First-principles data

the study of doping limits (r2SCAN, against HSE06's band edges) predicts that CSi [Pnnm, No. 58] has a Fermi-level limit for hole doping, measured upward from the top of the valence band of -0.59 eV and an n-type Fermi-level limit below EC of -0.82 eV.